{"formula": "triclinic Al1 Ga3 O12 Y4", "sg": "P-1, triclinic", "xc": "HISS", "remark": "doubtful", "hole mass (harmonic mean over directions) [m_e]": 2.677}
{"formula": "monoclinic Ga3 In1 P2 Sb2", "sg": "C2, monoclinic", "xc": "PBEsol", "electron effective mass [electron masses]": 0.04}
{"formula": "orthorhombic ordered Mg0.5Hg0.5Te", "sg": "Pmn21, orthorhombic", "xc": "r²SCAN", "remark": "without LO-TO splitting", "highest zone-center phonon [cm⁻¹]": 263}
{"formula": "theta-aluminum oxide", "case": "+2.4% axial strain along [100] at fixed cross-section", "expt.": "unstrained Al2O3 (α, R-3c): band gap 8.8 eV (300 K)", "xc": "rMS-RPBEl", "computed smallest direct gap [eV]": 5.312}
{"formula": "monoclinic Cu2 Mg1 O4 Si1", "sg": "C2/m, monoclinic", "xc": "HSE06", "formation energy [eV per atom]": -1.9}
{"formula": "orthorhombic C1 Ti3", "sg": "Immm, orthorhombic", "xc": "r2SCAN+rVV10", "density of states within about 0.2 eV of the Fermi level [states/eV per atom]": 0.864, "mean Fermi velocity [10⁵ m/s]": 2.519}
{"formula": "tetragonal Cd1 Na2 O4 Ti1", "sg": "I-4, tetragonal", "xc": "r2SCAN+D3(BJ)", "mean electronic relative permittivity": 3.169, "long-wavelength refractive index (mean over directions)": 1.780, "birefringence (extraordinary less ordinary index)": 0.064}
{"formula": "orthorhombic Al1 Co2 Ni1 Pt1 Si1", "sg": "I212121, orthorhombic", "xc": "r²SCAN", "longest distance from Al to its first shell of neighbours [Å]": 2.443}
{"formula": "orthorhombic ordered Ga0.625Al0.375Sb", "sg": "Amm2, orthorhombic", "xc": "PBEsol", "formation energy [eV per atom]": -0.1}
{"formula": "In2S3", "sg": "C2/m", "expt.": "In2S3 (β, I41/amd): smallest direct gap 2.03 eV (300 K, optical)", "xc": "r2SCAN50", "computed smallest direct gap [eV]": 4.353}
{"formula": "tetragonal Ag1 Cu1 S4 Tl2", "sg": "I-42m, tetragonal", "case": "(001) biaxial strain, ε = +2.4%", "xc": "PET-MAD-S 1.6 (machine-learned potential)", "remark": "without LO-TO splitting", "highest zone-center phonon [cm⁻¹]": 289}
{"formula": "IrCoAl2", "sg": "Fm-3m", "xc": "LDA", "formation energy [eV per atom]": -0.8}
{"formula": "trigonal Al2 In1 N3", "sg": "P-3m1, trigonal", "case": "+2% [1-100] uniaxial strain", "xc": "r²SCAN", "mean transverse strain [%]": -0.424}
{"formula": "tetragonal Al4 N1 P2 Sb1", "sg": "P-4m2, tetragonal", "case": "(110) biaxial strain, ε = +1.6%", "xc": "PBEsol", "lowest optical phonon at the zone centre (negative if imaginary) [cm⁻¹]": 59.94}
{"formula": "Lu2ZrO5", "sg": "C2/c", "xc": "DD-RSH-CAM", "computed band gap [eV]": 7.5}
{"formula": "AsSeBr", "sg": "R3m", "xc": "r2SCAN+D3(BJ)", "remark": "without LO-TO splitting", "highest zone-center phonon [cm⁻¹]": 266}
{"formula": "monoclinic Mo3 Pt1", "sg": "P2/m, monoclinic", "xc": "r²SCAN", "remark": "without LO-TO splitting", "highest zone-center phonon [cm⁻¹]": 223}
{"formula": "orthorhombic Bi3 Ga5 P1 Sb1", "sg": "Imm2, orthorhombic", "xc": "LDA", "density of states within about 0.2 eV of the Fermi level [states/eV per atom]": 0.080}
{"formula": "cubic N1 Zr4", "sg": "Pm-3m, cubic", "xc": "PBEsol", "Drude plasma energy (mean over directions) [eV]": 4.635, "resistivity times mean free path, ρλ (mean over directions) [10⁻¹⁶ Ω m²]": 10.31, "Poisson's ratio (Hill average)": 0.273, "longitudinal speed of sound in a polycrystal [km/s]": 6.022, "transverse speed of sound in a polycrystal [km/s]": 3.368, "elastic Debye temperature [K]": 423.2}
{"formula": "orthorhombic Al1 Ga2 P1 Sb2", "sg": "Imm2, orthorhombic", "xc": "PET-OMAD-S (machine-learned potential)", "volume [Å³ per atom]": 26}
{"formula": "trigonal B1 Br1 O3 Sn2", "sg": "P321, trigonal", "case": "using the Pb2BO3Br cell parameters", "xc": "optB88-vdW", "computed smallest direct gap [eV]": 2.863}
{"formula": "monoclinic As4 Ba3 Mg2", "sg": "C2/m, monoclinic", "xc": "HSE06", "computed smallest direct gap [eV]": 0.302}
{"formula": "cubic BaFeO3", "sg": "Pm-3m, cubic", "case": "(111) biaxial strain, ε = +1.2%", "xc": "LAK", "density of states within about 0.2 eV of the Fermi level [states/eV per atom]": 0.232, "spin polarisation near the Fermi level [%]": 15.44, "largest spin moment on one atom [μB]": 3.644, "energy relative to the unstrained cell [meV/atom]": 3.115, "mean in-plane stress, positive in tension [GPa]": 3.737}
{"formula": "TaB2", "sg": "P63/mmc", "xc": "r2SCAN-L", "density of states within about 0.4 eV of the Fermi level [states/eV per atom]": 0.104}